DFT results

crystal	system	theory	remark	kinetic energy of the projectile at t = 0.8 fs [eV]	kinetic energy of the projectile at t = 5 fs [eV]	kinetic energy of the projectile at t = 9.2 fs [eV]	kinetic energy of the projectile at t = 13.5 fs [eV]	kinetic energy of the projectile at t = 18.8 fs [eV]	kinetic energy of the projectile at t = 20.1 fs [eV]
GaN(0001), with three Cl for every four top Ga atoms	one impact of a neutral 50 eV Ar atom, incident along the normal, aimed at a point 0.1 Å from the highest atom, which is Cl, on a line that passes 0.13 Å from Cl 2.1 Å above the top and 0.40 Å from Ga at the top, slab at 0 K, depths below the host's highest atom, negative above it	r²SCAN molecular dynamics	one trajectory, not a mean	50.02	49.95	48.87	41.63	13.02	6.92